At the DFT-r2SCAN level, ordered C-for-In substitution (1 per 8 In sites) in InP in F-43m (charge-neutral In7CP8 cell with R3m symmetry, under [111] uniaxial tensile stress, remaining stresses zero) (remark: the cell distorts with no load, and only one orientation of that was followed) shows a minimum In–P distance at maximum stress among atoms that are neighbors in the unstrained crystal of 2.45 Å, a maximum In–P bond length at peak stress (bonds as defined in the unstrained crystal) of 2.97 Å, a minimum C–P distance at maximum stress among atoms that are neighbors in the unstrained crystal of 1.84 Å and a maximum C–P bond length at peak stress (bonds as defined in the unstrained crystal) of 1.84 Å.